optB88-vdW//rev-vdW-DF2 predicts that the reaction Ru(Me-amd)2(CO)2* → Ru(Me-amd)(CO)2* + Me-amd* on Ru(0001) precovered with 5.0 H per nm² (1.59 nm² cell, Me-amd: N,N'-dimethylacetamidinate) (remark: the same calculation in rev-vdW-DF2 missed its lab check on clean surfaces' barriers; the search may have missed a lower arrangement of the layer) has an activation barrier from the adsorbed reactant of 0.37 eV and an energy of the transition state relative to the gas-phase reactant of -4.05 eV.
RPBE//rev-vdW-DF2 gives CHCC(O)CHCHCC(ads) → CHCCCHCHCC(ads) + O(ads) on the Rh(100) surface an activation barrier from the adsorbed reactant of 1.34 eV.
rev-vdW-DF2 predicts that on Mo(110), the step Mo(cyclo-CCHCHCHCH)(CO)2(NO)(a) → Mo(CO)2(NO)(a) + cyclo-CCHCHCHCH(a) (remark: this method missed its lab check; a ligand is bound by another atom than usual; an adsorbate's ring lies on the surface, and has nearly left its metal; the barrier may be far too high, as the path may not begin at the reactant's lowest pose) has an activation barrier from the adsorbed reactant of 1.35 eV.
rev-vdW-DF2 predicts that the reaction NiCp(NO)* → Ni(Cp)* + NO* on Ni-terminated δ-Ni2Si(100) (axes b < a < c) precovered with 13.4 Si per nm² (1.05 nm² cell) (remark: this method missed its lab check on clean surfaces' barriers; an adsorbed state may be short-lived) has an activation barrier from the adsorbed reactant of 0.64 eV.
optB88-vdW//rev-vdW-DF2 predicts that CH3N(CH2)CH3* → CH3N(CH2)CH2* + H*, Al/Cu-terminated η2-CuAl(001), axes b < c < a (remark: the same calculation in rev-vdW-DF2 missed its lab check) has an activation barrier from the adsorbed reactant of 1.49 eV.
rev-vdW-DF2 predicts that the Ni(PF3)4* → Ni(PF3)3* + PF3* step on a mixed Ni/Si-terminated NiSi(111) slab carrying 2.6 co-adsorbed H per nm² (1.54 nm² cell) (remark: this method missed its lab check on clean surfaces' barriers) has an activation barrier from the adsorbed reactant of 1.22 eV and an energy of the transition state relative to the gas-phase reactant of 0.70 eV.
rev-vdW-DF2 predicts that Si2H6(ads) → SiH3SiH2(ads) + H(ads) on Me-amd-precovered (2.5 nm⁻²) Ir(111) (1.61 nm² cell, Me-amd: N,N'-dimethylacetamidinate) (remark: this method missed its lab check on clean surfaces' barriers; it may split as it lands; the saddle is mainly another motion than the bond's breaking; further bonds break past the saddle) has an activation barrier from the adsorbed reactant of 0.28 eV.
RPBE//rev-vdW-DF2 predicts that the reaction Ni(tmeda)Cl2* → Ni(CH3N(CH3)CH2CHN(CH3)CH3)Cl2* + H* on Al/Ni-terminated NiAl(110) precovered with 7.3 CH3 per nm² (1.64 nm² cell, tmeda: tetramethylethylenediamine) (remark: may be bound too weakly, as this method favours another spin; the reactant is unbound in this method, so this means little) has an activation barrier from the adsorbed reactant of 2.83 eV.